Calculated properties

With PBEsol, we obtain for Mg2LaHgP3 (P63/mmc) (+2.4% uniaxial strain along [11-20]) (remark: doubtful: differences from other cells or methods may come from unequal k-meshes, smearings or other settings) a lowest zone-centre optic mode frequency (negative when imaginary) of 19.00 cm⁻¹.
Calculations on WMoCrC3 (P-6, no. 174) with HSE06 yield a lowest zone-centre optic mode frequency (negative when imaginary) of 233.1 cm⁻¹.
With PBEsol, we obtain for SrHfNiAs2 (I-4m2, no. 119) a lowest zone-centre optic mode frequency (negative when imaginary) of 82.69 cm⁻¹.
Calculations on YIn2Ga2N5 (Imm2) with PBEsol yield a lowest zone-centre optic mode frequency (negative when imaginary) of 67.25 cm⁻¹.
Calculations on Sc2CH2 (P-3m1, no. 164) (lattice fixed to that of Sc2CF2) with r2SCAN+D3(BJ) yield a lowest zone-centre optic mode frequency (negative when imaginary) of 197.0 cm⁻¹.
With PBEsol, we obtain for PdNiAs (P-62m) a lowest zone-centre optic mode frequency (negative when imaginary) of 82.74 cm⁻¹.
With r2SCAN, we obtain for CoPt3 (C2/m, no. 12) (+2.4% equibiaxial strain in (001)) a lowest zone-centre optic mode frequency (negative when imaginary) of 80.10 cm⁻¹.
With PBEsol, we obtain for NaHg2GaS4 (I-42m) a lowest zone-centre optic mode frequency (negative when imaginary) of 21.48 cm⁻¹.
Calculations on 1T-TaS2 (P-3m1) (+1.2% biaxial strain in the (0001) plane) with LDA yield a lowest zone-centre optic mode frequency (negative when imaginary) of 223.5 cm⁻¹.
With PBEsol, we obtain for CsK2InCl6 (R3, no. 146) (-2% equibiaxial strain in (0001)) a lowest zone-centre optic mode frequency (negative when imaginary) of 39.52 cm⁻¹, a ⟨ε∞⟩ of 2.581, an orientationally averaged refractive index in the long-wavelength limit of 1.607 and a Δn (ne − no) of 0.002.
Calculations on Pb2CdSnSe4 (R3m, no. 160) (under uniaxial strain of -0.8% in the [0001] direction) with HSE06 yield a lowest zone-centre optic mode frequency (negative when imaginary) of 31.36 cm⁻¹.
Calculations on FrAu3S2 (P-3m1, no. 164) with PET-MAD-S 1.6 (machine-learned potential) yield a lowest zone-centre optic mode frequency (negative when imaginary) of 34.45 cm⁻¹.